DFT results

calcium iridium iron germanide (CaIrFeGe2) in I-4m2, no. 119, (100) facet, slab thickness = 4.1 Å; PET-OMat-S (machine-learned potential); surface energy: 1.16 J/m2
ordered Sc0.25In0.5Ga0.25N in C2/m, no. 12, (010) facet, slab thickness = 6.4 Å; PET-MAD-S 1.6 (machine-learned potential); surface energy: 1.85 J/m2
TaRhNiCu intermetallic in I-4m2, no. 119; r2SCAN+SOC; density of states within about 0.4 eV of the Fermi level: 0.429 states/eV per atom
lanthanum palladium tin germanide (La3PdSn3Ge2) in P31m, no. 157, neutral vacant Sn site, 27-atom supercell, elemental reference states; GAM (remark: doubtful: it includes the strain energy of another functional's geometry); formation energy: 2.16 eV
titanium vanadium oxide (TiVO4) in Pmma, no. 51, (110) facet, slab thickness = 5.3 Å; HSE06 hybrid DFT (remark: doubtful); calculated band gap: 1.38 eV
tantalum tin platinum sulfide (TaSnPtS6), neutral vacant S site (next to 1 Pt and 2 Sn) in a sheet, 27-atom supercell, elemental reference states; PET-MAD-S 1.6 (machine-learned potential); formation energy: 0.90 eV
NaBi2NbO6 in P21/c; OFR2; electron effective mass: 0.93 m_e
C2Mo3N2Zr in C2/m, no. 12, (010) facet, slab thickness = 5.9 Å; HSE06 hybrid DFT; work function: 3.53 eV